The (110) surface of SiS2 (Pna21) (13.9 Å film) was studied in HSE, where its calculated smallest direct gap equals 2.103 eV.